DFT results

We ran HSE on Se_{Si} in c-elemental silicon (charge +1, spin 1/2, about Td symmetry, nucleus: Si with 4 Si at 2.34 to 2.36 Å, 2.34 Å from the atom with the most spin, mean of 12 alike) (remark: the isotropic part lacks core polarization) and found that its A_iso(²⁹Si) is 5.26 MHz and its axial component b of the ²⁹Si hyperfine tensor (A∥ = a + 2b) is 0.23 MHz.